First-principles data

CaF2 in Fm-3m, interstitial H, net spin 1 μB at charge 0 and 0 μB at charge -1 | DD-r2SCAN (remark: one charge is never the lowest (negative U)) | (-1/0) thermodynamic transition level above the valence band edge 8.08 eV | (-1/0) thermodynamic transition level below the conduction band edge 4.68 eV
alpha-Al2O3, F(O) center, total magnetic moment 1 μB for q = 0 and 0 μB for q = -1 | DD-r2SCAN (remark: one charge is never the lowest (negative U); it has rearranged away from the named sites) | (-1/0) thermodynamic transition level above the valence band edge 8.31 eV | (-1/0) thermodynamic transition level below the conduction band edge 1.84 eV
4H-SiC, (B(C)–Mg(Si)) defect complex, most stable configuration of each charge state | DD-r2SCAN (remark: its two charges lie on unlike sites or axes; not checked against measurements) | (-2/-1) thermodynamic transition level above the valence band edge 1.99 eV | pressure coefficient of ε(-1/-2) − E_V 6 meV/GPa | pressure dependence of the (-1/-2) level depth below E_C, d(E_C − E_T)/dP -3 meV/GPa
Al on Sn's site in free-standing monolayer SnS (puckered) | r2SCAN+rVV10 (remark: such values missed their lab check) | (0/+1) thermodynamic transition level above the valence band edge 1.19 eV | (0/+1) thermodynamic transition level below the conduction band edge 0.68 eV | CTL (+1/0) w.r.t. vacuum -3.77 eV | (-1/0) thermodynamic transition level above the valence band edge 1.45 eV | (-1/0) thermodynamic transition level below the conduction band edge 0.42 eV | CTL (0/-1) w.r.t. vacuum -3.50 eV